- TiHf₄Sc₂RbN₈ in R3̄m: r²SCAN total magnetic moment per atom 0.0 μB/atom
- ReMo₅AsTe₇ in P1: r²SCAN E_form -0.2 eV per atom
- RuCa₃O₆ in R3̄: r²SCAN equilibrium crystal shape (ECS) elongation 1, flatness of the equilibrium crystal shape 1, largest {hkl} Wulff area fraction 21 %, mean specific surface energy of the Wulff polyhedron 0.95 J/m2, formation energy ΔEf for a 5 nm crystallite -2.305 eV per atom, sphericity of the equilibrium crystal shape 0.96
- Ag12PbHg6Ge5S24 in P1: r2SCANh computed Eg 1.2 eV
- In8V7O28(PO4) in Cmm2: r2SCANh mass per unit volume 4.74 g/cm3, energy relative to the most stable decomposition products 4 meV per atom
- HfSn2O4 in P21/c: HSE06 computed Eg 1.3 eV
- W₂TaC in P4/nmm: r²SCAN volume per atom 14 Å³ per atom
- Sn₂HgCa₃As₂Se₂ in P3̄m1: r2SCAN+rVV10 total magnetic moment per atom 0.0 μB/atom
- PaCuSr₂O₆ in P2₁/c: r²SCAN highest magnetic moment on any atom 0.98 μB, magnetic polarization J 0.00 T, magnetic energy difference ΔE = E_other − EFM (lowest-energy other order) -39 meV per magnetic atom
- Ca15CuO16 in I-4m2: r2SCAN0 computed Eg 3.7 eV
- Mo₄VBa₅O₂₀ in P1̄: r2SCAN+U mass per unit volume 4.78 g/cm3, energy relative to the most stable decomposition products 46 meV per atom
- SnAl₂MgAs₄ in I4̄: r²SCAN mass per unit volume 4.12 g/cm3, energy relative to the most stable decomposition products 12 meV per atom, cohesive energy (E_coh) 3.46 eV per atom
- AlBaLiAs₂ in Fddd: r²SCAN computed smallest direct band-gap energy Eg,dir 1.08 eV
- AlSc₂Rb₃F₁₂ in P1̄: r²SCAN volume per atom 17 Å³ per atom
- HgZnBe2Te4 in I-4, (110) surface: r²SCAN surface formation energy 0.3 J/m2
- ZnBaLi₄ in Pmmm, (110)-oriented surface: RPBE nitrogen adsorption energy calculated with the RPBE functional -1.10 eV
- Au₇Pd₃ in C2/m: r²SCAN shear modulus 32 GPa, Young's modulus 91 GPa
- Be₃Cr₃C in Fd3̄m: r²SCAN mass per unit volume 4.85 g/cm3, energy relative to the most stable decomposition products 76 meV per atom, cohesive energy (E_coh) 4.31 eV per atom, DOS at the Fermi level 0.27 per eV per atom
- W₂TaNa₁₀SbS₁₆ in I4̄: r²SCAN mass per unit volume 3.09 g/cm3, energy relative to the most stable decomposition products 17 meV per atom, cohesive energy (E_coh) 3.87 eV per atom
- Ni₄Li₂O₅ in P3̄m1: r2SCAN+U+rVV10 computed smallest direct band-gap energy Eg,dir 3.65 eV
- CaLaTaO4F2 in P-1: HSEsol total magnetic moment per atom 0.0 μB/atom
- Ti₃La₂O₉ in C2/m: r²SCAN shear modulus 97 GPa, Young's modulus 250 GPa
- AuWSbO6 in C2/c: r2SCAN+U volume per atom 14 Å³ per atom
- RbSi2O3(AsO4) in P42/m: r2SCAN+rVV10 computed Eg 4.5 eV
- SnSi₉ in Cc: r²SCAN shear modulus 62 GPa, Young's modulus 151 GPa
- RuTeSe in P2₁3: G0W0 with spin-orbit coupling computed Eg 0.5 eV
- ZrLaO₃ in Pnma: r²SCAN highest magnetic moment on any atom 0.18 μB, magnetic polarization J 0.00 T, magnetic energy difference ΔE = E_other − EFM (lowest-energy other order) -27 meV per magnetic atom
- CuLu₂KSe₄ in Cmcm: r2SCAN+rVV10 E_form -1.7 eV per atom
- IrGd₂O₆ in P2₁2₁2₁: r²SCAN overpotential for the oxygen evolution reaction (OER) 0.21 V, ΔG(OH* → O*) 1.38 eV, OH adsorption free energy 0.69 eV, unsigned offset of the step free energy ΔG(OH → O) from 1.6 eV 0.22 eV
- HfCs₁₂SiTe₂F₁₆ in P4/mmm: r2SCAN+rVV10 bulk modulus 25 GPa
- CdPbGeS₄ in I4̄: r²SCAN volume per atom 24 Å³ per atom
- TiNa₂O₃ in Cc, (021)-oriented surface: r²SCAN (remark: may be polar) surface formation energy 0.9 J/m2